| Formula | Symmetry | System | Functional | Remark | Result |
|---|---|---|---|---|---|
| GaNaCl4 | P2_12_12_1, #19 | (112) surface plane | r2SCAN+rVV10 | - | surface energy γ 0.2 J/m2 |
| Zr7TiO8Se8 | R3 | - | r2SCANh | - | mean atomic volume 16 Å³/atom |
| SnTiO4 | I4_1md, #109 | - | HSE06 with spin-orbit coupling where it matters, over all directions | - | average electron effective mass 1.02 m_e |
| In2BiTe3 | Immm, #71 | Ar at an interstitial site | r2SCAN+rVV10 | with one In atom pushed out of its site | relaxation volume Ω_rel of an interstitial argon atom 55.4 Å3 |